{"formula": "a shorted capacitor of polar (Pca21) ZrO2 (001) between Mo(110) electrodes", "case": "8 cation planes thick, bcc Mo strained to fit the film, abrupt single-domain model, polarization counted from cubic fluorite, with 1/2 O added for each outermost cation at its top interface, polarized toward the top interface", "xc": "TASK on r2SCAN+rVV10 geometries", "remark": "the same calculation in HSE06 missed its lab check", "electron barrier Φe at the interface with negative bound polarization charge [eV]": 1.69, "conduction-band offset from the electrode Fermi level (P toward the interface) [eV]": 1.66, "hole Schottky barrier height with polarization pointing away from the interface [eV]": 3.43, "hole barrier Φh at the interface with positive bound polarization charge [eV]": 3.46}
{"formula": "ferroelectric orthorhombic (Pca2_1) Hf0.5Zr0.5O2(111) sandwiched between short-circuited Pt(111) electrodes", "case": "6 cation planes thick, ordered alloy, fcc Pt strained to fit the film, abrupt single-domain model, polarization counted from cubic fluorite, with 1/2 O removed for each outermost cation at its top interface, polarized toward the top interface", "xc": "HSE06 band edges on the r2SCAN+rVV10 line-up", "remark": "this method missed its lab check; an electrode reconstructed", "electron barrier Φe at the interface with negative bound polarization charge [eV]": 2.82, "conduction-band offset from the electrode Fermi level (P toward the interface) [eV]": 2.59, "hole Schottky barrier height with polarization pointing away from the interface [eV]": 2.93, "hole barrier Φh at the interface with positive bound polarization charge [eV]": 3.16}
{"formula": "a shorted capacitor of polar (Pca21) HfO2 (111) between Ru(0001) electrodes", "case": "6 cation planes thick, hcp Ru strained to fit the film, abrupt single-domain model, polarization counted from cubic fluorite, with 1/2 O added and 1/2 H added for each outermost cation at its top interface, polarized toward the top interface", "xc": "LDA on r2SCAN+rVV10 geometries", "remark": "the same calculation in HSE06 missed its lab check", "electron barrier Φe at the interface with negative bound polarization charge [eV]": 1.79, "conduction-band offset from the electrode Fermi level (P toward the interface) [eV]": 1.96, "hole Schottky barrier height with polarization pointing away from the interface [eV]": 2.52, "hole barrier Φh at the interface with positive bound polarization charge [eV]": 2.34}
{"formula": "short-circuited W(110)/Pca2_1-ZrO2(001)/W(110) heterostructure", "case": "8 cation planes thick, bcc W strained to fit the film, abrupt single-domain model, polarization counted from cubic fluorite, with 1/2 N added for each outermost cation at its top interface, polarized away from the top interface", "xc": "RPBE on r2SCAN+rVV10 geometries", "remark": "the same calculation in HSE06 missed its lab check", "electron barrier Φe at the interface with negative bound polarization charge [eV]": 1.28, "conduction-band offset from the electrode Fermi level (P toward the interface) [eV]": 1.68, "hole Schottky barrier height with polarization pointing away from the interface [eV]": 2.67, "hole barrier Φh at the interface with positive bound polarization charge [eV]": 2.28}